DFT results

Crystal & System & Theory & Remark & Result \\
\hline
gaseous SnMe2⁺ & doublet, cation of: dimethyltin & ωB97X-D3(BJ) & - & Sn Hirshfeld charge 0.85 e; stockholder (Hirshfeld) charge on each methyl ligand 0.08 e; Hirshfeld ρ$_s$(Sn) 0.64; unpaired spin population on each methyl ligand from Hirshfeld analysis 0.18 \\
CH$_3$NCH$_2$ adsorbed on the Si-terminated (10$\bar{1}$1) surface of hexagonal MoSi$_2$ & - & optB88-vdW//rev-vdW-DF2 & the same calculation in rev-vdW-DF2 missed its lab check on binding energies & adsorption free energy in the harmonic approximation at 200 °C and 10 Pa -0.56 eV; adsorption free energy in the harmonic approximation at 300 °C and 10 Pa -0.28 eV; adsorption free energy in the harmonic approximation at 400 °C and 10 Pa 0.01 eV \\
β-Ga$_2$O$_3$ & magnesium–hydrogen defect pair ($\mathrm{Mg_{Ga}}$–$\mathrm{H_{i}}$), charge +1, spin 1/2, on the Ga site with 6 O at a mean 2.00 Å, about C1 symmetry, nucleus: Mg with 6 O at 1.97 to 2.18 Å, part of the defect, 2.13 Å from the atom with the most spin & r2SCAN on HSE06 geometries & the isotropic part lacks core polarization & isotropic hyperfine constant a(²⁵Mg) 2.16 MHz; ²⁵Mg axial hyperfine parameter b (A∥ = a + 2b) -0.20 MHz \\
SiI$_2$N(C(CH$_3$)(NCH$_3$))(CH$_3$)* → Me-amd* + SiI$_2$* on Si-terminated RhSi(011) (MnP-type, b < a < c) & Me-amd: N,N'-dimethylacetamidinate & r2SCAN+rVV10//rev-vdW-DF2 & not checked against measurements & reaction energy relative to isolated adsorbed species, without coadsorbate interactions -0.25 eV \\
gas-phase dissociative electron attachment e⁻ + SeH(OiPr) → Se(OiPr)⁻ + H & - & r2SCAN-D4//ωB97X-D3(BJ) & not checked against measurements & minimum energy thermochemically required for the reaction at 0 K 1.11 eV \\
TiO$_2$ (structure type α-PbO$_2$) with Si-for-Ti substitution at a level of 4 Si per 8 f.u. & single quasirandom atomic arrangement, relaxed to σ$_{ij}$ = 0 & HSE06 on r2SCAN+rVV10 geometries & the same calculation in r2SCAN+rVV10 missed its lab check; these methods wrongly put other TiO2 phases below rutile; the α-PbO2-type cell's phonons weren't tested & E$_{rel}$ (rutile reference) 24.1 meV per formula unit \\
the reaction Ru(acac)(CO)* → Ru(acac)* + CO* on Ru(0001) & acac: acetylacetonate & harmonic transition-state theory on r2SCAN+rVV10//rev-vdW-DF2 & the same calculation in rev-vdW-DF2 missed its lab check on barriers & log10 of the forward rate constant in s⁻¹ at 200 °C 11.6; log10 of the forward rate constant in s⁻¹ at 300 °C 11.6; log10 of the forward rate constant in s⁻¹ at 400 °C 11.6; log10(k$_{rev}$/s⁻¹) at 300 °C, per site at unit coverages 12.2 \\
methyl-terminated OSG (SiCOH) with Me/Si ≈ 0.33 (Si$_{30}$C$_{10}$O$_{55}$H$_{30}$ cell) & reaction Si-O + HF → Si-F + H-O of one molecule with one Si-O bond, site selected for a low-energy activated complex, Si–O distance 1.64 Å, first shell of 3 O and 1 C for the attacked Si and 2 Si for the leaving O, Si–O–Si = 124° & r2SCAN+rVV10 & this method missed its lab check on reaction energies; the glass is a bond-switching model & energy of the product minus that of the free molecule plus the empty glass -0.58 eV \\